{"formula": "gaseous OsO2", "xc": "ωB97M-V//PBE0-D3(BJ)", "energy of the broken-symmetry singlet relative to the triplet [kJ/mol]": 22.4}
{"formula": "gaseous CoI", "xc": "ωB97M(2)//PBE0-D3(BJ)", "remark": "spin-orbit coupling is treated only roughly", "energy of the broken-symmetry singlet relative to the triplet [kJ/mol]": 69.9}
{"formula": "gaseous NiCl2(AsH3)", "xc": "ωB97M(2)//PBE0-D3(BJ)", "energy of the broken-symmetry singlet relative to the triplet [kJ/mol]": 8.4}
{"formula": "gaseous VBr3", "xc": "PBE0-D3(BJ)", "energy of the broken-symmetry singlet relative to the triplet [kJ/mol]": 39.0}
{"formula": "gaseous NiCl2(C2H4)", "xc": "r2SCAN-D4//PBE0-D3(BJ)", "energy of the broken-symmetry singlet relative to the triplet [kJ/mol]": 17.1}
{"formula": "gaseous NiCl2(NH3)", "xc": "ωB97M(2)//PBE0-D3(BJ)", "energy of the broken-symmetry singlet relative to the triplet [kJ/mol]": 27.5}
{"formula": "gaseous PtCl2", "xc": "ωB97M(2)//PBE0-D3(BJ)", "remark": "spin-orbit coupling is treated only roughly", "energy of the broken-symmetry singlet relative to the triplet [kJ/mol]": 26.7}